First-principles data

compound  space group  case  theory  remark  result  experiment
hexagonal tantalum zirconium nitride Ta2ZrN3  P-6m2, #187  -  DFT (PBE)  -  electronic DOS in a window of about ±0.4 eV centered on the Fermi energy 0.382 states/eV per atom  -
rhombohedral Sb  R-3m  started as R-3m  PBE+D3(BJ)  doubtful  electronic DOS in a window of about ±0.4 eV centered on the Fermi energy 0.188 states/eV per atom  -
orthorhombic zirconium tungsten titanium silicide Zr2W3Ti3Si8  Pmm2, #25  -  optB88-vdW  -  electronic DOS in a window of about ±0.4 eV centered on the Fermi energy 0.570 states/eV per atom  -
trigonal zirconium aluminum oxide Zr10Al6O  P-31m, #162  under biaxial strain of -3.6% in the (11-20) plane  DFT (PBE)  -  electronic DOS in a window of about ±0.4 eV centered on the Fermi energy 0.792 states/eV per atom; average in-plane normal stress (+ tensile, − compressive) -7.853 GPa  -
Ge2SbGaTe5  P3m1  P3m1 order with 10% unlike pairs  DFT-LDA  doubtful: the average over energy may be far from the value at the Fermi level itself, and can even change the other way  electronic DOS in a window of about ±0.4 eV centered on the Fermi energy 0.371 states/eV per atom  -
Hf6CN5  C2/m  -  DFT (PBEsol)  -  electronic DOS in a window of about ±0.4 eV centered on the Fermi energy 0.254 states/eV per atom  -
Au2CuInSn4  Pmn21  at 1 GPa  DFT (PBEsol)  -  electronic DOS in a window of about ±0.4 eV centered on the Fermi energy 0.389 states/eV per atom  -
L12 Fe3Ga  -  spin polarization neglected  DFT-LDA  -  electronic DOS in a window of about ±0.4 eV centered on the Fermi energy 2.154 states/eV per atom; ΔE relative to the FM-initialized calculation 271.9 meV per Fe atom  -
monoclinic Si2CGe  Cm, #8  +2.4% strain applied along the [100] axis  DFT-LDA  -  electronic DOS in a window of about ±0.4 eV centered on the Fermi energy 0.159 states/eV per atom; strain-induced change in total energy 5.507 meV atom⁻¹; uniaxial tensile stress (negative in compression) 4.445 GPa  -
Be12Ta  I4/mmm  +3% biaxial strain in the (100) plane  DFT (PBEsol)  -  electronic DOS in a window of about ±0.4 eV centered on the Fermi energy 0.196 states/eV per atom; average in-plane normal stress (+ tensile, − compressive) 9.803 GPa  -
monoclinic titanium tantalum carbide TiTaC2  P2/m, #10  -1.5% strain applied along the [001] axis  TPSS  -  electronic DOS in a window of about ±0.4 eV centered on the Fermi energy 0.288 states/eV per atom  -
MnPd2  Pnma  -  LAK  -  electronic DOS in a window of about ±0.4 eV centered on the Fermi energy 0.343 states/eV per atom; maximum local spin moment 4.121 μB  ordered moment = 4 μB (orthorhombic, powder, for Mn, sample with 32 at% Mn, neutron diffraction)
monoclinic ordered W0.125Mo0.875N  P2/m, #10  under biaxial strain of -0.5% in the (100) plane  DFT (PBE)  -  electronic DOS in a window of about ±0.4 eV centered on the Fermi energy 0.473 states/eV per atom; strain-induced change in total energy 1.220 meV atom⁻¹; average in-plane normal stress (+ tensile, − compressive) -3.677 GPa  -
NbVO4  I41md  -  vdW-DF-cx  -  electronic DOS in a window of about ±0.4 eV centered on the Fermi energy 0.406 states/eV per atom; spin polarization P close to the Fermi level 75.39 %; maximum local spin moment 1.566 μB  -
monoclinic titanium niobium nitride Ti2NbN3  C2/m, #12  under biaxial strain of -3% in the (001) plane  DFT-LDA  -  electronic DOS in a window of about ±0.4 eV centered on the Fermi energy 0.421 states/eV per atom  -
rhombohedral tantalum tungsten carbide Ta5W2C7  R-3m, #166  -  rev-vdW-DF2  -  electronic DOS in a window of about ±0.4 eV centered on the Fermi energy 0.363 states/eV per atom  -